DFT results

Q: What does DD-PBE0 on HSE06 geometries give for the (Al(Si)–Va(O)) defect complex in ZrSiO4 (I41/amd) (charge +2, spin 1/2, about C1 symmetry, nucleus: Zr with 8 O at 2.10 to 2.28 Å, 2.24 Å from the atom with the most spin) (remark: the isotropic part lacks core polarization)?
A: The ⁹¹Zr anisotropic hyperfine coupling constant b (A∥ = a + 2b) is 0.26 MHz.

Q: What does DFT-HSE06 give for the (Si(Hf)–Si(Hf)) defect complex in ordered Hf0.5Zr0.5O2 (Pc) (polar orthorhombic phase, Hf and Zr in alternate (001) planes, charge +1, spin 1/2, about C1 symmetry, nucleus: Zr with 7 O at 2.09 to 2.29 Å, 3.7 Å from the atom with the most spin) (remark: a lower, rearranged state exists; the isotropic part lacks core polarization)?
A: The ⁹¹Zr anisotropic hyperfine coupling constant b (A∥ = a + 2b) is -0.32 MHz.

Q: What does DD-PBE0 on HSE06 geometries give for the (Cl(O)–La(Zr)) defect complex in monoclinic ZrO2 (P21/c) (charge -1, spin 1/2, on the O site with 3 Zr at a mean 2.09 Å, about C1 symmetry, nucleus: Zr with 6 O at 2.05 to 2.30 Å and 1 Cl at 2.49 Å, with the most spin) (remark: hardly checked against measurements for such a metal; the orbital term is left out, and may be large; the isotropic part lacks core polarization)?
A: The ⁹¹Zr anisotropic hyperfine coupling constant b (A∥ = a + 2b) is 10.0 MHz.

Q: What does DFT-HSE06 give for the (Ca(Al)–Zr(Al)) defect complex in AlN (charge -1, spin 1/2, about Cs symmetry, nucleus: Zr with 5 N at 2.07 to 2.73 Å, part of the defect and with the most spin) (remark: hardly checked against measurements for such a metal; the orbital term is left out, and may be large; the isotropic part lacks core polarization)?
A: The ⁹¹Zr anisotropic hyperfine coupling constant b (A∥ = a + 2b) is -12.1 MHz.

Q: What does PBEsol on HSE06 geometries give for the (Cl(O)–Zr(Al)) defect complex in alpha-Al2O3 (R-3c) (charge +1, spin 1/2, about C1 symmetry, nucleus: Zr with 5 O at 2.01 to 2.27 Å and 1 Cl at 2.39 Å, part of the defect and with the most spin) (remark: hardly checked against measurements for such a metal; the orbital term is left out, and may be large; the isotropic part lacks core polarization)?
A: The ⁹¹Zr anisotropic hyperfine coupling constant b (A∥ = a + 2b) is 24.3 MHz.

Q: What does r2SCAN on HSE06 geometries give for the (Zr(Hf)–Va(O)) defect complex in ferroelectric orthorhombic HfO2 (charge -1, spin 1/2, on the O site with 4 Hf at a mean 2.18 Å, about C1 symmetry, nucleus: Zr with 6 O at 2.10 to 2.42 Å, part of the defect and with the most spin) (remark: hardly checked against measurements for such a metal; the electron may be partly the host's own; the orbital term is left out, and may be large; the isotropic part lacks core polarization; in a test radical the isotropic part was over 25% off the all-electron value)?
A: The ⁹¹Zr anisotropic hyperfine coupling constant b (A∥ = a + 2b) is 8.84 MHz.

Task: estimate the DD-PBE0 on HSE06 geometries result for the (S(O)–Zr(Si)) defect complex in quartz (SiO2) (P3221) (charge +3, spin 1/2, about C1 symmetry, nucleus: Zr with 6 O at 1.88 to 2.63 Å, part of the defect, 3.82 Å from the atom with the most spin) (remark: the isotropic part lacks core polarization).
Answer: ⁹¹Zr anisotropic hyperfine coupling constant b (A∥ = a + 2b) -0.24 MHz

Q: What does PBEsol on HSE06 geometries give for the point defect Zr(C) in C (Fd-3m) (charge -1, spin 1/2, about D2d symmetry, nucleus: Zr with 12 C at 1.93 to 2.60 Å, part of the defect and with the most spin) (remark: hardly checked against measurements for such a metal; the orbital term is left out, and may be large; the isotropic part lacks core polarization)?
A: The ⁹¹Zr anisotropic hyperfine coupling constant b (A∥ = a + 2b) is 13.1 MHz.

Q: What does DFT-HSE06 give for the (F(O)–Zr(Y)) defect complex in cubic Y2O3 (charge -1, spin 1/2, on the Y site with 6 O at a mean 2.28 Å, about C1 symmetry, nucleus: Zr with 5 O at 2.07 to 2.44 Å, part of the defect, 3.94 Å from the atom with the most spin) (remark: hardly checked against measurements for such a metal; the isotropic part lacks core polarization)?
A: The ⁹¹Zr anisotropic hyperfine coupling constant b (A∥ = a + 2b) is -0.19 MHz.